DFT results

Q: What does HSE06 hybrid DFT give for Li2NaSe3S6 in Imm2, orthorhombic (remark: doubtful: the cell and its end members may not have kept one structure)?
A: The ΔE_mix vs. Imm2 NaLi2Se9 and Imm2 NaLi2S9 is 3.425 meV/atom.